- MgZnSn2O6 in R3, +2% biaxial strain in the (0001) plane, other dimensions held: rigid-ion Morse (force field) strain energy E$_s$ 10.82 meV per atom, mean in-plane stress σ$_∥$ (positive = tensile) 7.264 GPa
- In$_2$AlAsSb$_2$ in Pm, biaxial ε$_∥$ = +1%, (010) plane: CHGNet 0.3.0 (machine-learned potential) strain energy E$_s$ 0.568 meV per atom, mean in-plane stress σ$_∥$ (positive = tensile) 0.258 GPa